Calculations on a Ga atom (bonded to 4 O; 2.87 Å from the defect) at interstitial H (charge -1; as a hydroxyl; nearest metals Zn at 2.5 Å, Zn at 2.5 Å, In at 2.6 Å, Ga at 2.7 Å and Ga at 2.9 Å) in low-density a-InGaZnO₄ model with ρ = 5.53 g·cm⁻³ with r²SCAN (remark: not checked against measurements; a learned potential made the glass; metals trap two of the electrons, and in HSE06 such forms are almost never as stable as charge +1; without the cell's charged background, about 0.2 eV higher per unit of positive charge; with the core hole its sign may differ) yield an initial-state Ga 1s binding energy relative to the average for gallium in the defect-free film of 0.17 eV and an initial-state Ga 1s core-level shift (CLS) from the same atom's binding energy in the pristine structure of 0.13 eV.